{"formula": "Co3Si", "sg": "Cmcm", "case": "(110) surface, 14.2 Å slab", "xc": "DFT (PBEsol)", "DOS within ~0.2 eV of EF [states/eV per atom]": 0.755, "spin polarisation of the electronic states near the Fermi level [%]": -30.02, "max. atomic spin moment ms [μB]": 1.579}
{"formula": "Cs2TaBr6", "sg": "Fm-3m", "case": "(110) surface, 11.3 Å slab", "xc": "r2SCAN meta-GGA", "DOS within ~0.2 eV of EF [states/eV per atom]": 1.295}
{"formula": "La2Fe2P2N", "sg": "C2/m", "case": "(110) surface, 10.4 Å slab", "xc": "DFT (PBEsol)", "DOS within ~0.2 eV of EF [states/eV per atom]": 0.701}
{"formula": "NbV4Mn5", "sg": "P4/mmm", "case": "(101) surface, 11.3 Å slab", "xc": "DFT (PBEsol)", "DOS within ~0.2 eV of EF [states/eV per atom]": 0.819}
{"formula": "PdCu3", "case": "(100)-oriented film, t ≈ 7 Å, outermost Cu atoms replaced with Zn", "xc": "r2SCAN meta-GGA", "DOS within ~0.2 eV of EF [states/eV per atom]": 0.445}
{"formula": "MgY4In3", "case": "(100) film, about 10 Å thick ({110} on the underlying cubic axes), with Ga for the outermost In", "xc": "r2SCAN meta-GGA", "DOS within ~0.2 eV of EF [states/eV per atom]": 0.734}
{"formula": "TiAgIn", "sg": "P63/mmc", "case": "(11-20) surface, 9.3 Å slab", "xc": "MVS", "DOS within ~0.2 eV of EF [states/eV per atom]": 0.953}
{"formula": "AuPd2InSn2", "sg": "P-3m1", "case": "(10-10) surface, 4.0 Å slab", "xc": "DFT (PBEsol)", "DOS within ~0.2 eV of EF [states/eV per atom]": 0.548}
{"formula": "Ni5GeS2", "sg": "I4/mmm", "xc": "HSE06 hybrid DFT", "DOS within ~0.2 eV of EF [states/eV per atom]": 0.448}
{"formula": "MnAu4Ag", "sg": "P4/mmm", "case": "(101) surface, 9.4 Å slab", "xc": "LDA (VWN)", "remark": "not the ground state; doubtful", "DOS within ~0.2 eV of EF [states/eV per atom]": 0.395, "spin polarisation of the electronic states near the Fermi level [%]": -22.03}
{"formula": "CuAu2Te4", "sg": "C2/m", "case": "(110) surface, 7.9 Å film", "xc": "BEEF-vdW", "DOS within ~0.2 eV of EF [states/eV per atom]": 0.390}
{"formula": "Co3Ge2", "sg": "R-3m", "case": "(10-11) surface, 16.6 Å slab", "xc": "r2SCAN meta-GGA", "DOS within ~0.2 eV of EF [states/eV per atom]": 0.662, "spin polarisation of the electronic states near the Fermi level [%]": -26.54, "max. atomic spin moment ms [μB]": 1.894}